Task: estimate the mBEEF result for germanium incorporated on the silicon sublattice (GeSi) in MgNiSi (I4/mmm, #139) (1 in 10) (remark: doubtful: it includes the strain energy of another functional's geometry).
Answer: energy of substitution -0.02 eV

Task: estimate the DFT-r2SCAN result for tantalum incorporated on the zirconium sublattice (TaZr) (next to 4 Mo and 9 Zr) in Zr5Mo (P4/mmm, #123) (1 in 20).
Answer: energy of substitution -0.11 eV

Q: What does MS0 give for ruthenium incorporated on the rhodium sublattice (RuRh) in LiScRhSb (F-43m, #216) (1 in 8) (remark: doubtful: it includes the strain energy of another functional's geometry)?
A: The energy of substitution is 1.21 eV.

Q: What does OFR2 give for silicon incorporated on the carbon sublattice (SiC) in Sr2IrAuC (P4/mmm, #123) (1 in 6) (remark: doubtful: it includes the strain energy of another functional's geometry)?
A: The energy of substitution is 1.34 eV.

Q: What does DFT-r2SCAN give for phosphorus incorporated on the nitrogen sublattice (PN) in Sc3N2 (P-3m1, #164) (1 in 14)?
A: The energy of substitution is 2.53 eV.

Q: What does DFT-r2SCAN give for palladium incorporated on the aluminum sublattice (PdAl) (next to 6 Al and 6 Co) in Co2Al5 (P63/mmc, #194) (1 in 20)?
A: The energy of substitution is 0.39 eV.

Task: estimate the DFT-HSE06 result for In substituting for Ge (9-fold site) in ScNi6Ge4 (P-6m2) (1 in 12) (remark: doubtful: it includes the strain energy of another functional's geometry).
Answer: energy of substitution 1.40 eV

Q: What does MACE-MPA-0 (machine-learned potential) give for tantalum incorporated on the molybdenum sublattice (Ta_Mo) in V2MoAl (P42/mmc, #131) (1 in 8)?
A: The energy of substitution is 0.02 eV.

Task: estimate the DFT-HSE06 result for Au substituting for Sb in famatinite Cu3SbS4 (I-42m) (1 in 4).
Answer: energy of substitution 2.74 eV

Task: estimate the DFT-HSE06 result for Sn substituting for As (site 4 of 4) in In6AlP3As4 (Cm) (1 in 12).
Answer: energy of substitution 0.51 eV

Q: What does DFT-r2SCAN give for lead incorporated on the tin sublattice (PbSn) (site 2 of 3) in La2Ni3IrSn4 (C222, #21) (1 in 12)?
A: The energy of substitution is 0.69 eV.

Q: What does SOGGA give for Ru substituting for Hf in rock-salt HfC (Fm-3m) (1 in 16)?
A: The energy of substitution is 4.29 eV.

Q: What does PET-OMat-S+D3(BJ) (machine-learned potential) give for copper incorporated on the platinum sublattice (CuPt) in Cs2PtF6 (Fm-3m, #225) (1 in 4)?
A: The energy of substitution is 1.22 eV.

Q: What does DFT-r2SCAN give for phosphorus incorporated on the oxygen sublattice (P_O) (site 1 of 3) in Mg3V2O8 (Cmce, #64) (1 in 16)?
A: The energy of substitution is 7.37 eV.

Q: What does DFT (LDA) give for bismuth incorporated on the tellurium sublattice (BiTe) in Ag2CdSiSe2Te2 (Fmm2, #42) (1 in 8) (remark: doubtful: it includes the strain energy of another functional's geometry)?
A: The energy of substitution is 1.08 eV.

Task: estimate the DFT-PBEsol result for Cd substituting for Ag (next to 12 Ag) in PtAg4 (R-3m) (1 in 28).
Answer: energy of substitution -0.17 eV

Task: estimate the DFT-PBEsol result for tellurium incorporated on the phosphorus sublattice (TeP) (site 1 of 5) in BeP2 (C2/c, #15) (1 in 16).
Answer: energy of substitution 1.57 eV

Task: estimate the DFT-HSE06 result for germanium incorporated on the aluminum sublattice (GeAl) in ordered Sc0.5Al0.5N (Pmc21, #26) (1 in 8) (remark: doubtful: it includes the strain energy of another functional's geometry).
Answer: energy of substitution 4.16 eV

Task: estimate the DFT-HSE06 result for Pd substituting for Co in Heusler MnCo2Si (Fm-3m) (1 in 16) (remark: doubtful: it includes the strain energy of another functional's geometry).
Answer: energy of substitution -0.90 eV

Q: What does DFT-PBEsol give for sulfur incorporated on the oxygen sublattice (S_O) (next to 1 Hf and 2 V) in V4HfTiO10 (Amm2, #38) (1 in 30)?
A: The energy of substitution is 3.62 eV.

Task: estimate the r2SCAN+rVV10 result for manganese incorporated on the silicon sublattice (MnSi) in Cu2ZnSiSe4 (Pmn21, #31) (1 in 4) (remark: doubtful: it includes the strain energy of another functional's geometry).
Answer: energy of substitution -0.08 eV

Task: estimate the r2SCAN+SOC result for platinum incorporated on the rhodium sublattice (PtRh) in Y3RhSi3 (P-1, #2) (1 in 4) (remark: doubtful: it includes the strain energy of another functional's geometry).
Answer: energy of substitution -0.27 eV

Q: What does BEEF-vdW give for arsenic incorporated on the germanium sublattice (AsGe) in Ta4AlGe (I422, #97) (1 in 4) (remark: doubtful: it includes the strain energy of another functional's geometry)?
A: The energy of substitution is 0.02 eV.

Task: estimate the DFT-HSE06 result for P substituting for O in RbAgO2 (C2/c) (1 in 16).
Answer: energy of substitution 2.31 eV

Task: estimate the OFR2 result for tin incorporated on the aluminum sublattice (SnAl) in MgZr6Al (P4/mmm, #123) (1 in 4) (remark: doubtful: it includes the strain energy of another functional's geometry).
Answer: energy of substitution -0.41 eV

Q: What does PET-OMat-S (machine-learned potential) give for cadmium incorporated on the boron sublattice (CdB) (site 2 of 5) in MgB7 (C2/m, #12) (1 in 56)?
A: The energy of substitution is 6.15 eV.

Task: estimate the DFT-r2SCAN result for indium incorporated on the scandium sublattice (InSc) (site 3 of 3) in Sc5Ti3N8 (R-3m, #166) (1 in 10).
Answer: energy of substitution 5.64 eV

Task: estimate the DFT (LDA) result for gallium incorporated on the lead sublattice (GaPb) (site 2 of 3) in ordered PbS0.25Se0.75 (Imm2, #44) (1 in 16).
Answer: energy of substitution 0.71 eV

Task: estimate the DFT-HSE06 result for molybdenum incorporated on the tantalum sublattice (MoTa) in TaNbCo3Cu (Amm2, #38) (1 in 6) (remark: doubtful: the cells may differ in a second way, such as a distortion that only some of them made, so their differences needn't come from the stated change).
Answer: energy of substitution 0.25 eV

Task: estimate the DFT-r2SCAN result for As substituting for Sn in Ca2SnO4 (Pbam) (1 in 4).
Answer: energy of substitution 3.15 eV

Task: estimate the TM result for germanium incorporated on the selenium sublattice (GeSe) in B1 CdSe (1 in 16) (remark: doubtful: it includes the strain energy of another functional's geometry).
Answer: energy of substitution 3.09 eV

Task: estimate the DFT-PBEsol result for cadmium incorporated on the zinc sublattice (CdZn) in FeZn2Al6 (P31m, #157) (1 in 12).
Answer: energy of substitution 0.56 eV